Formula	Symmetry	Theory	Result
YAuSe2	P-42_1m	r²SCAN	CBM effective mass 0.24 m0
TiNbVMo	F-43m	r²SCAN	L* 78; a* value -1; yellowness (b*) 0.00; chroma in the CIE L*a*b* colour space 1